- ZnS (P3m1), -1.5% biaxial strain in the (10-10) plane: DFT (r2SCAN) calculated electronic band gap 2.78 eV; vs experiment: unstrained ZnS (phase not stated): band gap = 3.67 eV (direct)
- RuNb₂Ti₂ (R3̄m, no. 166): hybrid DFT (HSE06) calculated electronic band gap 0.00 eV